First-principles data

amorphous InGaZnO4, O atom (bonded to 2 Ga and 2 Zn; 3.02 Å from the defect) at an O vacancy (charge +2; the missing O was bonded to 1 In, 2 Ga and 1 Zn; nearest metals In at 2.3 Å, Zn at 2.3 Å, Ga at 2.4 Å, Ga at 2.7 Å and Ga at 2.9 Å) by r2SCAN meta-GGA (remark: not checked against measurements; a learned potential made the glass; includes a lasting rearrangement of the glass; without the cell's charged background, about 0.2 eV higher per unit of positive charge; with the core hole its sign may differ) -> O 1s binding energy shift in the initial-state approximation, relative to the O mean in the pristine film -0.23 eV, initial-state O 1s core-level binding energy shift relative to the same atom in the defect-free structure 0.06 eV